Computed values

α-Al₂O₃, Os atom occupying an Al lattice site, charge +1, spin 1, about C1 symmetry, nucleus: Os with 6 O at 1.94 to 2.02 Å, part of the defect and with the most spin; PBEsol on HSE06 geometries (remark: not fully relaxed); net spin on the atom (in its Voronoi cell) 1.367 electrons
cubic Y₂O₃ (space group Ia3̄), pair made of a Ca atom occupying an Y lattice site and a F atom occupying an O lattice site, charge -1, spin 1/2, on the Y site with 6 O at a mean 2.28 Å, about C1 symmetry, nucleus: Y with 5 O at 2.22 to 2.33 Å and 1 F at 2.42 Å, 4.0 Å from the atom with the most spin; DD-PBE0 on HSE06 geometries; net spin on the atom (in its Voronoi cell) 0.136 electrons
zinc-blende SiGe (space group F-43m), Mn on Si's site, an ordered alloy, charge -1, spin 2, about Cs symmetry, nucleus: Mn with 4 Ge at 2.46 to 2.52 Å, part of the defect and with the most spin; PBEsol on HSE06 geometries (remark: may be spin-contaminated); net spin on the atom (in its Voronoi cell) 3.909 electrons
hafnon (HfSiO₄), pair made of a N atom occupying an O lattice site and a P atom occupying a Si lattice site, charge +1, spin 1/2, about Cs symmetry, nucleus: Si with 4 O at 1.62 to 1.63 Å, 4.05 Å from the atom with the most spin; hybrid DFT (HSE06); net spin on the atom (in its Voronoi cell) 0.000 electrons
ferroelectric orthorhombic HfO₂, pair made of a La atom occupying a Hf lattice site and a La atom occupying a Hf lattice site, charge -1, spin 1/2, about C1 symmetry, nucleus: Hf with 7 O at 2.03 to 2.23 Å, 2.23 Å from the atom with the most spin; r2SCAN on HSE06 geometries (remark: this charge is never the stable one; the defect's images may have set the spin's place; the electron may be partly the host's own); net spin on the atom (in its Voronoi cell) -0.004 electrons
diamond cubic Si, pair made of an Au substitutional and a Te substitutional, charge 0, spin 1/2, about Cs symmetry, nucleus: Au with 3 Si at 2.35 to 2.38 Å and 1 Te at 2.75 Å, part of the defect and with the most spin; r2SCAN on HSE06 geometries; net spin on the atom (in its Voronoi cell) 0.183 electrons
ordered Hf₀.₅Zr₀.₅O₂ (space group Pc), pair made of a W atom occupying a Hf lattice site and a Hf vacancy defect, polar orthorhombic phase, Hf and Zr in alternate (001) planes, charge -1, spin 1/2, about C1 symmetry, nucleus: Hf with 7 O at 2.02 to 2.26 Å, 2.12 Å from the atom with the most spin; PBEsol on HSE06 geometries (remark: this charge is never the stable one); net spin on the atom (in its Voronoi cell) -0.011 electrons
diamond-cubic Ge (space group Fd-3m), Co on Ge's site, at the measured lattice, charge -1, spin 1, about C3v symmetry, nucleus: Ge with 4 Ge at 2.44 to 2.46 Å, 3.98 Å from the atom with the most spin, mean of 6 alike; DD-PBE0 on HSE06 geometries (remark: a mean over unlike nuclei or directions; sensitive to the k-mesh); net spin on the atom (in its Voronoi cell) 0.020 electrons
wurtzite AlN (space group P6₃mc), pair made of a Zr atom occupying an Al lattice site and an Al vacancy defect, charge -1, spin 1/2, about C1 symmetry, nucleus: Al with 4 N at 1.86 to 1.89 Å, 1.89 Å from the atom with the most spin; DD-PBE0 on HSE06 geometries; net spin on the atom (in its Voronoi cell) 0.003 electrons
wurtzite GaN (space group P6₃mc), pair made of a Sn atom occupying a Ga lattice site and a Ga vacancy defect, charge +1, spin 3/2, about Cs symmetry, nucleus: Sn with 4 N at 1.99 to 2.08 Å, part of the defect, 4.67 Å from the atom with the most spin; r2SCAN on HSE06 geometries (remark: the ground state is unsure); net spin on the atom (in its Voronoi cell) -0.002 electrons
rutile TiO₂ (space group P4₂/mnm), Ag atom occupying a Ti lattice site, charge -2, spin 1/2, about C2h symmetry, nucleus: Ti with 6 O at 1.85 to 2.00 Å, 3.58 Å from the atom with the most spin, mean of 4 alike; hybrid DFT (HSE06); net spin on the atom (in its Voronoi cell) 0.007 electrons; net d spin on the atom (in its PAW sphere) 0.007 electrons
4H-SiC, pair made of a Mg atom occupying a Si lattice site and a native C interstitial, 4H polytype, charge +1, spin 1/2, on the quasi-cubic site of Si, about Cs symmetry, nucleus: Si with 4 C at 1.87 to 1.88 Å, 2.52 Å from the atom with the most spin, mean of 2 alike; hybrid DFT (HSE06); net spin on the atom (in its Voronoi cell) 0.023 electrons; net s spin on the atom (in its PAW sphere) 0.005 electrons; net p spin on the atom (in its PAW sphere) 0.003 electrons; net d spin on the atom (in its PAW sphere) 0.008 electrons